Calculated properties

Task: estimate the transition-state theory on HSE06-D3(BJ)//r2SCAN+rVV10 with a CCSD(T) cluster correction result for the reaction H2(g) + Cl* → H* + HCl(g) (exchange with a surface group; the two bonds swap partners) at a surface Si atom on Cl-covered Si(111) (1.15 nm² cell) (remark: not checked against measurements; a higher saddle may lie on the way).
Answer: log10 of the rate of crossing the barrier in s⁻¹ (from the gas at 1 Torr, per free site, 400 °C) -15.0, log10 of the rate of crossing the barrier in s⁻¹ (from the gas at 1 Torr, per free site, 600 °C) -10.6, log10 of the rate of crossing the barrier in s⁻¹ (from the gas at 1 Torr, per free site, 800 °C) -7.9 and log10 of the rate of crossing the barrier in s⁻¹ (from the gas at 1 Torr, per free site, 1000 °C) -6.0

Task: estimate the transition-state theory on r2SCAN+rVV10 result for the etch step (*O)2SiF2 + HCl(g) → (*O)SiClF2 + *OH (HCl breaking the Si-O back bond) on a-SiO₂ with 4.1 F atoms/nm² (at the silicon atom that originally has 1.56 and 1.58 Å Si-F bonds and 1.60 and 1.61 Å Si-O bonds, losing the 1.61 Å bond, 1.45 nm² per cell) (remark: this method missed its lab check on barriers; one patch of a glass that a learned potential made; one site of one small amorphous model; the surface is metastable, as it has a lower form).
Answer: log10 of the rate of crossing the barrier in s⁻¹ (from the gas at 1 Torr, per free site, 25 °C) -17.7, log10 of the rate of crossing the barrier in s⁻¹ (from the gas at 1 Torr, per free site, 250 °C) -9.1, log10 of the rate of crossing the barrier in s⁻¹ (from the gas at 1 Torr, per free site, 600 °C) -4.5, log10 of the rate constant of crossing the barrier in s⁻¹ (from the adsorbed state, 25 °C) -13.0, log10 of the rate constant of crossing the barrier in s⁻¹ (from the adsorbed state, 250 °C) -2.8 and log10 of the rate constant of crossing the barrier in s⁻¹ (from the adsorbed state, 600 °C) 2.6

Task: estimate the transition-state theory on rev-vdW-DF2//r2SCAN+rVV10 result for the reaction Si2H6(g) → Si2H5* + H* (dissociative adsorption) at the two atoms of one dimer (bare Ge and bare Ge) on clean Si(001)-2×1 with its top two layers of Ge (surface cell area 2.36 nm²) (remark: r2SCAN+rVV10 missed its lab check on barriers).
Answer: log10 of the rate of crossing the barrier in s⁻¹ (from the gas at 1 Torr, per free site, 400 °C) 0.2, log10 of the rate of crossing the barrier in s⁻¹ (from the gas at 1 Torr, per free site, 600 °C) 0.5, log10 of the rate of crossing the barrier in s⁻¹ (from the gas at 1 Torr, per free site, 800 °C) 0.8, log10 of the rate of crossing the barrier in s⁻¹ (from the gas at 1 Torr, per free site, 1000 °C) 1.1, log10 of the rate constant of crossing the barrier in s⁻¹ (from the adsorbed state, 400 °C) 7.5 and log10 of the rate constant of crossing the barrier in s⁻¹ (from the adsorbed state, 600 °C) 8.5

Q: What does transition-state theory on HSE06-D3(BJ)//r2SCAN+rVV10 give for the reaction GeCl4(g) → GeCl3* + Cl* (dissociative adsorption; the two halves go to facing atoms of two dimer rows) at whichever two nearby dimer atoms give the lowest path (bare Ge and bare Ge) on 2×1-reconstructed clean Ge(001) (surface cell area 2.56 nm²) (remark: r2SCAN+rVV10 missed its lab check on barriers; a barrierless path may exist)?
A: The log10 of the rate of crossing the barrier in s⁻¹ (from the gas at 1 Torr, per free site, 400 °C) is 4.3, the log10 of the rate of crossing the barrier in s⁻¹ (from the gas at 1 Torr, per free site, 500 °C) is 4.0, the log10 of the rate constant of crossing the barrier in s⁻¹ (from the adsorbed state, 300 °C) is 10.5, the log10 of the rate constant of crossing the barrier in s⁻¹ (from the adsorbed state, 400 °C) is 10.7 and the log10 of the rate constant of crossing the barrier in s⁻¹ (from the adsorbed state, 500 °C) is 10.9.

Task: estimate the transition-state theory on ωB97M-V//r2SCAN+rVV10 result for the etch step CH3F(g) → CH3 (on 1 O) + F (on 2 Sr) (CH3F breaking its C-F bond) on pristine SrO-terminated (001) facet of SrTiO₃ in its tetragonal phase (surface unit cell of 1.21 nm²) (remark: not checked against measurements).
Answer: log10 of the rate of crossing the barrier in s⁻¹ (from the gas at 1 Torr, per free site, 25 °C) -27.4, log10 of the rate of crossing the barrier in s⁻¹ (from the gas at 1 Torr, per free site, 250 °C) -14.6, log10 of the rate of crossing the barrier in s⁻¹ (from the gas at 1 Torr, per free site, 600 °C) -7.6, log10 of the rate constant of crossing the barrier in s⁻¹ (from the adsorbed state, 25 °C) -23.8, log10 of the rate constant of crossing the barrier in s⁻¹ (from the adsorbed state, 250 °C) -8.4 and log10 of the rate constant of crossing the barrier in s⁻¹ (from the adsorbed state, 600 °C) -0.1